## otherwise H-passivated (110) surface of Si, band of the Si-H stretch of SiH bonded to Ge (one mode per cell) at the reacting site after the step SiH3* → SiH* + H2(g) (at two bonded surface atoms (Ge-SiH3 and Ge-H)), supercell cross-section 1.3 nm²
PBEsol results
remark: the product may have lower forms
bond length averaged over the stretching bonds: 1.544 Å

## SiO$_{2}$(101) (α-cristobalite, 4.9 single silanols/nm²), band of the O-Si stretch of SiH3 bonded to O (mixed with the Si-O stretch of O bonded to Hf and Si; symmetric Hf-O stretch of O bonded to Hf and Si; one mode per cell) at the reacting site after the step Hf-O-H* + SiH3(NiPr2) → Hf-O-SiH3* + HNiPr2 (earlier: HfCl4 binds at O-H and loses Cl as HCl, then H2O replaces the grafted group's Cl with OH, releasing HCl (three times)), supercell cross-section 1.6 nm²
rev-vdW-DF2 results
remark: the product may have lower forms
bond length averaged over the stretching bonds: 1.649 Å